We ran M05-2X on Sc3BiSeTe5 (Cm) (-2% biaxial strain in the (100) plane) and found that its calculated electronic band gap is 3.41 eV.

We ran HSE on KCuH2 (C2/m) and found that its calculated electronic band gap is 2.24 eV.

When Ga₂NP (Pmc2₁) is calculated with HSE, the calculated Eg^dir is 1.121 eV.

When Ti₂PtPd (P4/mmm) is calculated with GGA-PBEsol, the cell volume per atom is 14.9 Å³ per atom.

We ran GGA-PBEsol on HgCd₃ZnTe₅ (R3m) and found that its lowest optical phonon frequency at Γ (imaginary shown as negative) is 18.29 cm^-1, its lattice thermal conductivity (κxx + κyy + κzz)/3 at 300 K is 2.187 W/m-K, its lattice thermal conductivity perpendicular to the c axis at 300 K is 2.463 W/m-K and its lattice thermal conductivity (κxx + κyy + κzz)/3 at 300 K with one isotope per element is 2.211 W/m-K.

When HfW₅Ga₂ (P4̄m2) is calculated with GGA-PBEsol, the lowest optical phonon frequency at Γ (imaginary shown as negative) is 81.32 cm^-1.

When NaAg2ScCl6 (R-3) (-2% uniaxial strain along [1-100]) is calculated with r²SCAN, the strain energy is 0.855 meV atom⁻¹ and the uniaxial tensile stress (negative in compression) is -0.568 GPa.

We ran GGA-PBEsol on YNbO4 (P2/c) and found that its effective mass of electrons is 1.84 m₀.